When the reaction RhF* + H* → Rh* + HF* on Si-terminated MnP-type RhSi(011) (axes b < a < c) is calculated with rev-vdW-DF2 (remark: the saddle is only one stage's, and another may be higher; the barrier may be far too high, as the path may not begin at the reactant's lowest pose; the path may not begin at the reactant's pose; DFT didn't follow the whole path), the Rh-F distance in the transition state (breaking bond) is 2.09 Å, the F-H distance in the transition state (forming bond) is 1.43 Å, the magnitude of the transition state's imaginary frequency (rigid slab) is 537 cm-1, the net Bader charge on the adsorbate in the transition state is -0.79 e and the zero-point correction to the forward barrier is -0.09 eV.

When the conversion of adsorbed RhF6 and adsorbed aluminum into adsorbed RhF5 and adsorbed AlF on Rh(111) is calculated with rev-vdW-DF2 (remark: the barrier may be too low, as DFT didn't follow the whole path), the Rh-F distance in the transition state (breaking bond) is 1.91 Å, the F-Al distance in the transition state (forming bond) is 3.45 Å, the magnitude of the transition state's imaginary frequency (rigid slab) is 48 cm-1, the net Bader charge on the adsorbate in the transition state is -0.28 e and the zero-point correction to the forward barrier is -0.03 eV.